| Formula | Symmetry | Functional | Energy distance of the 5d state of divalent europium below the bottom of the conduction band [eV] |
|---|---|---|---|
| SrAl2S4 | Cccm | r2SCAN+U, at the excited state's structure | 0.97 |
| SrHBr | P4/nmm | r2SCAN+U, at the excited state's structure | 0.64 |